crystal, space group, system, theory, remark, result
TiNbRu2Co2, "Imm2, No. 44", +1.5% isotropic strain within the (010) plane, HSE, -, mean atomic volume 13.7 A^3/atom
GaBN2, "P-4m2, No. 115", -, GGA-PBEsol, -, c13 176.4 GPa; c33 504.6 GPa; c44 212.5 GPa; Poisson's ratio (Voigt–Reuss–Hill average) 0.225; HV (empirical estimate) 26.91 GPa; polycrystalline longitudinal sound velocity 9.653 km/s
C28H32HgO9, C2, -, MVS, -, effective mass of electrons 2.39 mₑ
Al4B2N4AsP, Cm, -, GGA-PBEsol, -, incompressibility 175 GPa
PbFCl, -, sheet, PET-OMAD-S (machine-learned potential), -, average two-dimensional elastic modulus E2D 48.54 N/m
Hg2Zn5S7, "I-4m2, No. 119", -, r²SCAN, -, effective mass of electrons 0.18 mₑ
In3GaNAs3, "R3m, No. 160", external pressure of 2 GPa, GFN1-xTB (tight binding), -, mean atomic volume 23.0 A^3/atom
Cd2SnGeP2Bi2, "C2, No. 5", -, r²SCAN, -, crystal density 6.305 g/cm^3; average nearest-neighbor distance ⟨dNN⟩ 2.554 Å; lattice parameter a 8.666 Å; lattice constant b 12.40 Å; c 6.015 Å; conventional-cell β 133.1 degrees
ZnSnGePAs, "P1, No. 1", -2% isotropic strain within the (001) plane, LDA, -, density of electronic states g(E) within roughly 0.2 eV on either side of the Fermi level 0.054 states/eV per atom; elastic strain energy 7.780 meV atom⁻¹; average in-plane stress (σxx + σyy)/2 (tensile > 0) -3.054 GPa
Cd2HgZnS4, Pm, -, r²SCAN, -, shortest Hg nearest-neighbour distance 2.543 Å; maximum distance from Hg to its first-shell neighbors 2.559 Å
B2PAs, I-42d, +0.8% uniaxial strain along [001], TASK, -, calculated Eg (direct) 1.767 eV
K2MnFeC6N6, "Fm-3m, No. 225", -, GGA-PBEsol, -, mean atomic volume 15.1 A^3/atom
Bi4As2O3, "P-3m1, No. 164", -, HISS, -, calculated Eg (direct) 1.290 eV
La3RuSn, "Pm-3m, No. 221", -, SOGGA, -, E_f -0.40 eV per atom
Mg3WN4, "C2/m, No. 12", -0.5% isotropic strain within the (001) plane, mTASK, -, effective mass of electrons 1.31 mₑ
In7NAs6, "R3m, No. 160", +1.6% isotropic strain within the (0001) plane, r²SCAN, -, mean atomic volume 27.2 A^3/atom
Hf2TiVO8, C2/m, -, PBEsol+DMFT, -, largest long-lived d-shell local moment in the paramagnetic state 1.008 μB; instantaneous d-shell moment (maximum over sites) 1.531 μB
BaMg5Au2, "Immm, No. 71", -, r²SCAN, -, mean atomic volume 24.6 A^3/atom
Cu2CoS3, "Pmmn, No. 59", uniaxially strained by +1% along [001], PBEsol+DMFT, -, largest long-lived d-shell local moment in the paramagnetic state 0.267 μB; instantaneous d-shell moment (maximum over sites) 1.531 μB; ratio of the quasiparticle effective mass to the band mass 1.260
IrBiS, P213, -, HSE, -, calculated Eg (direct) 1.819 eV; hole effective mass mh* harmonically averaged over directions 0.362 mₑ
Ba2VO3H, "Immm, No. 71", -, BEEF-vdW, -, mean atomic volume 15.3 A^3/atom
RbBaCl3, "R-3, No. 148", at the lattice parameters of RbPbCl3, GGA-PBEsol, -, calculated Eg 5.37 eV
Ca2CoAu3, "C2/m, No. 12", -, LDA, doubtful: it includes the strain energy of another functional's geometry, E_f -0.47 eV per atom
BaYLiTe3, "P21/m, No. 11", -, HSE, doubtful, hole effective mass mh* harmonically averaged over directions 0.615 mₑ